Simulation summary

At the r²SCAN+U level, CrSrF4 (I4/mcm, tetragonal) shows a bulk modulus K of 72 GPa.

At the DFT (r2SCAN) level, WRbCsO2F4 (Ama2, orthorhombic) shows a bulk modulus K of 27 GPa.

According to r²SCAN+rVV10, In3As2P (P3m1, trigonal) has a bulk modulus K of 63 GPa.

At the r²SCAN+rVV10 level, ScCuS2 (P3m1, trigonal) shows a bulk modulus K of 94 GPa.

At the DFT (PBEsol) level, Al4Co3Fe3Si2 (Imm2, orthorhombic) shows a bulk modulus K of 219 GPa.

According to DFT (r2SCAN), Al2RuNi (P4/mmm, tetragonal) has a bulk modulus K of 202 GPa.

According to r²SCAN+rVV10, Bi8SnSe (Imm2, orthorhombic) has a bulk modulus K of 35 GPa.

At the DFT (r2SCAN) level, Bi2YCs3 (Ibam, orthorhombic) shows a bulk modulus K of 11 GPa.